Calculated properties

BaNiGa4 in Pmma, no. 51 was studied in r2SCAN, where its intensity reflection coefficient at 450 nm equals 58 %, its intensity reflection coefficient at 550 nm equals 57 %, its intensity reflection coefficient at 633 nm equals 55 % and its intensity reflection coefficient at 650 nm equals 54 %.

Ba2AgAu4Si3 in P-4m2 was studied in r2SCAN, where its intensity reflection coefficient at 450 nm equals 50 %, its intensity reflection coefficient at 550 nm equals 58 %, its intensity reflection coefficient at 633 nm equals 54 % and its intensity reflection coefficient at 650 nm equals 54 %.

Within r2SCAN, ScHf4N5 in R-3m, no. 166 is found to have an intensity reflection coefficient at 450 nm of 78 %, an intensity reflection coefficient at 550 nm of 92 %, an intensity reflection coefficient at 633 nm of 95 % and an intensity reflection coefficient at 650 nm of 95 %.

LiAcPt2In in I-4m2, no. 119 was studied in r2SCAN, where its intensity reflection coefficient at 450 nm equals 38 %, its intensity reflection coefficient at 550 nm equals 46 %, its intensity reflection coefficient at 633 nm equals 57 % and its intensity reflection coefficient at 650 nm equals 59 %.

Sr2AgGa4Ge3 in P-4m2, no. 115 was studied in r2SCAN, where its intensity reflection coefficient at 450 nm equals 56 %, its intensity reflection coefficient at 550 nm equals 59 %, its intensity reflection coefficient at 633 nm equals 64 % and its intensity reflection coefficient at 650 nm equals 64 %.

Zr2PdPt in Pmn2_1, no. 31 was studied in r2SCAN, where its intensity reflection coefficient at 450 nm equals 43 %, its intensity reflection coefficient at 550 nm equals 50 %, its intensity reflection coefficient at 633 nm equals 54 % and its intensity reflection coefficient at 650 nm equals 54 %.

Within r2SCAN, La2Cu3ZnGa4 in P-4m2, no. 115 is found to have an intensity reflection coefficient at 450 nm of 49 %, an intensity reflection coefficient at 550 nm of 52 %, an intensity reflection coefficient at 633 nm of 52 % and an intensity reflection coefficient at 650 nm of 54 %.

ZrV in P4/nmm, no. 129 was studied in r2SCAN, where its intensity reflection coefficient at 450 nm equals 53 %, its intensity reflection coefficient at 550 nm equals 52 %, its intensity reflection coefficient at 633 nm equals 56 % and its intensity reflection coefficient at 650 nm equals 55 %.